DFT results

Compound & Case & Method & Shortest distance from the molecule's C to the surface's W [Å] & Shortest distance from the molecule's O to the surface's W [Å] & Elongation of the molecule's most stretched C-O bond on adsorption [%] & Net Bader charge of the adsorbed molecule [e] \\
\hline
clean (110) surface of tungsten & tricarbonyl(1,3-cyclohexadiene)ruthenium adsorbed, surface cell area 1.13 nm² & r2SCAN+rVV10 & 2.15 & 2.13 & 19 & -3.24 \\